DFT results

ordered Zn0.5Cd0.5Te (Cm) by PBEsol+D3(BJ) → mean atomic volume 29.5 Å^3/atom
CsCuClBr (Cmcm) by AM05 → mean atomic volume 30.4 Å^3/atom
ordered Ba0.5Sr0.5Te (P4/mmm) by MGGAC → calculated energy gap 2.46 eV
CaPtN (P4/mmm) by DFT-r2SCAN → basal-plane ρe-ph at room temperature 43.22 uOhm cm, c-axis resistivity due to electron-phonon scattering at room temperature 1.597 uOhm cm, electron mean free path (EMFP) at room temperature 28.32 nm